Crystal & Symmetry & System & Theory & Remark & Result \\
\hline
Co$_2$VSi$_3$ & #160 & (11$\bar{2}$0) face, 7.5 Å film & HISS & - & E$_{vac}$ − E$_F$ 4.85 eV \\
Ga$_3$Pt$_3$Y & #148 & Sr at the Y position (Sr$_\text{Y}$), 1 in 4 & DFT (PBEsol) & - & ΔE$_{sub}$ 1.55 eV \\
Y3Ni8Ga & Cm & neutral Y vacancy (next to 3 Ga, 12 Ni and 1 Y), 36-atom cell & DFT (r2SCAN) & - & average outward relaxation of the first-neighbor shell around the defect -0.199 Å; largest displacement magnitude among host-lattice atoms 0.888 Å \\
PtTiS$_3$Se & #156 & P at the S position (P$_\text{S}$) (site 3 of 3), 1 in 12 & r²SCAN+D3(BJ) & - & ΔE$_{sub}$ 2.06 eV \\
Al$_4$CuCoRu$_2$ & #99 & - & PET-OMat-S (machine-learned potential) & - & lowest zone-center optical phonon frequency (negative if imaginary) 101.8 cm-1 \\
GaCo$_2$Fe$_3$ & #12 & - & DFT (r2SCAN) & - & crystal density 8.324 g/cc; average distance from each atom to its closest neighbor 2.437 Å; unit-cell edge length a 8.605 Å; cell length b 4.022 Å; cell length c 4.992 Å; lattice parameter β (conventional cell) 124.9 ° \\
KMnSbI6 & P312 & - & MACE-MPA-0 (machine-learned potential) & without LO-TO splitting & highest phonon wavenumber at q = 0 (without LO–TO splitting) 157 cm-1 \\
AgYBaTe$_3$ & #63 & Sr at the Ba position (Sr$_\text{Ba}$), 1 in 6 & hybrid DFT (HSE06) & - & theoretical widest DOS gap near the Fermi level E$_F$ 1.408 eV; theoretical occupied-unoccupied gap 1.408 eV \\